Calculated properties

When Mg2CaPAs (space group P3m1) is calculated with HSE06, the calculated largest E_g near the Fermi energy is 2.029 eV and the calculated electronic gap between occupied and empty levels is 2.029 eV.
We ran HSE06 on C substituting for O (next to 2 Sn) in Ba3ScSn2O9 (space group P-3m1) (1 in 18) and found that its energy of substitution is 6.20 eV.